DFT results

formula, space group, system, theory, result
Hf2SnSSe5, P3m1, +1.6% uniaxial strain along [11-20], r2SCAN+D3(BJ), strain energy 2.313 meV per atom; σ_uniaxial (tensile > 0) 1.812 GPa
ZnCN2, R-3m, -, DFT (PBEsol), G_VRH 32.72 GPa; Young's modulus E in the Hill approximation 90.18 GPa; elastic stiffness coefficient c11 157.7 GPa; elastic stiffness coefficient c12 70.31 GPa; elastic stiffness coefficient c13 86.54 GPa; elastic stiffness coefficient c33 412.7 GPa
GeGa2O4, Ama2, +1% biaxial strain in the (010) plane, DFT (PBEsol), calculated minimum direct band gap 3.344 eV
Pd4Au, Immm, "+1.5% biaxial strain in the (010) plane, other dimensions held", r2SCAN meta-GGA, density of states N(E) averaged over approximately E_F ± 0.2 eV 1.775 states/eV per atom; strain energy 7.629 meV per atom; mean in-plane stress (negative in compression) 4.929 GPa